Within r²SCAN+rVV10 with HSE06 band edges, F incorporated on the Te sublattice in Ga4GeSb2Te in I-42m is found to have a (-/+) CTL above the VBM of 0.41 eV, a (-/+) CTL below the CBM of 0.50 eV, a (3-/-) CTL above the VBM of 0.86 eV and a (3-/-) CTL below the CBM of 0.05 eV.
Within r²SCAN+rVV10, the (10-12) surface of CdTe in P6422 (top layer CdTe, then CdTe and CdTe, from the bulk band edges) is found to have an electron affinity χ of 4.87 eV. Measurements on CdTe (zinc blende, F-43m) find an electron affinity of 4.3 eV.
Within r²SCAN with HSE06 band edges, F incorporated on the O sublattice in AgSrAsO4 in Cmcm (Wyckoff position 8f (0, 0.25, 0.56), chemical potentials set by the host's decomposition products) is found to have a formation energy ΔEf with the Fermi level at the center of the bandgap of 1.79 eV.
Within r²SCAN with HSE06 band edges, antisite Zn on the Ba sublattice in BaZn2P2O8 in P21/c is found to have a (0/+) CTL above the VBM of 1.46 eV, a (0/+) CTL below the CBM of 4.66 eV, a (2-/0) CTL above the VBM of 4.75 eV and a (2-/0) CTL below the CBM of 1.37 eV.